{"compound": "Sr3Ir4Ga4", "space_group": "I-43m", "method": "r²SCAN", "enthalpy of formation [eV per atom]": -0.63}
{"compound": "Sc5Mg4", "space_group": "I4/mmm", "method": "r²SCAN", "remark": "the magnetic order is undecided", "largest atom-resolved magnetic moment [μB]": 0.61, "saturation magnetic polarisation J_s [T]": 0.00, "absolute value of the spin polarization at E_F [%]": 0.00, "ferromagnetic stabilization energy relative to the lowest competing magnetic order [meV per magnetic atom]": -1}
{"compound": "SrRh6B4", "space_group": "P6/mmm", "method": "r²SCAN", "bulk modulus B [GPa]": 194}
{"compound": "Tm3MgRh4", "space_group": "R-3m", "method": "r²SCAN", "atomic volume [Å³ per atom]": 17.8}